C-on-O substitutional defect near the amorphous SiO₂/amorphous InGaZnO₄ heterointerface, 1.2 Å deep in a-SiO₂, measured from interface 1 by TASK (remark: one site in one model; a metastable level in HSE06; a nearby site is lower; a lower state of another sort isn't counted; includes a wider rearrangement of the stack; the same calculation in HSE06 missed its lab check) -> (+3/+2) charge transition level above the VBM of amorphous InGaZnO₄ 0.11 eV
N-on-O substitutional defect near the amorphous Al₂O₃/amorphous InGaZnO₄ heterointerface, 0.2 Å deep in a-InGaZnO₄, measured from interface 1 by HSE06 (remark: one site in one model; one charge is only metastable; includes a wider rearrangement of the stack; an unsure charge correction; its depth differs with its charge; this method missed its lab check) -> (+6/+5) charge transition level above the VBM of amorphous InGaZnO₄ -1.01 eV